First-principles data

According to r²SCAN+rVV10, BaZnOTe in Cmcm, orthorhombic has a 5p-projected electron count per Ba site in the occupied bands of 5.9, an occupied Ba 5p band center relative to the valence band maximum of -12.98 eV, a 3d-projected electron count per Zn site in the occupied bands of 9.9, an occupied Zn 3d band center relative to the valence band maximum of -6.66 eV, a 2p-projected electron count per O site in the occupied bands of 5.4 and an occupied O 2p band center relative to the valence band maximum of -3.05 eV.
At the r²SCAN level, CsTe2O6 in Fd-3m, cubic shows a 5p-projected electron count per Cs site in the occupied bands of 6.0, a mean energy of the filled cesium 5p states measured from the Fermi level of -8.36 eV, a 5s-projected electron count per Te site in the occupied bands of 0.9, a mean energy of the filled tellurium 5s states measured from the Fermi level of -10.89 eV, a 5p-projected electron count per Te site in the occupied bands of 1.3 and a mean energy of the filled tellurium 5p states measured from the Fermi level of -7.97 eV.
At the r²SCAN level, MgMnP in Pnma shows a DOS at E_F of 0.32 per eV per atom.
According to r²SCAN, La2ScP3 in P-3m1, trigonal has a real part ε_1 of the complex permittivity for 633 nm light of 9.1 and an imaginary part of the dielectric function at 633 nm of 9.6.
According to r²SCAN, Y2Ta2GeSi in P4mm, tetragonal has a K_0 of 112 GPa.
According to r²SCAN, NbRhCu in I4mm, tetragonal has an ε_2 at 0.5 eV excluding the intraband (Drude) term of 27, an ε_2 at 0.75 eV excluding the intraband (Drude) term of 42, an ε_2 at 1 eV excluding the intraband (Drude) term of 33, an ε_2 at 1.25 eV excluding the intraband (Drude) term of 17, an ε_2 at 1.5 eV excluding the intraband (Drude) term of 18 and an ε_2 at 2 eV excluding the intraband (Drude) term of 21.
At the r²SCAN level, La3In2Sn in P-3m1, trigonal shows a 5d-projected electron count per La site in the occupied bands of 2.2, a mean energy of the filled lanthanum 5d states measured from the Fermi level of -2.01 eV, a 4f-projected electron count per La site in the occupied bands of 0.2, a mean energy of the filled lanthanum 4f states measured from the Fermi level of -1.20 eV, a 5s-projected electron count per In site in the occupied bands of 1.3 and a mean energy of the filled indium 5s states measured from the Fermi level of -5.56 eV.
At the r²SCAN+rVV10 level, C6H5F4NO3S in P2_1/c, monoclinic shows a convex hull distance ΔE_hull of 379 meV/atom, a cohesive energy of 4.56 eV/atom and a calculated density of 1.94 g/cm3.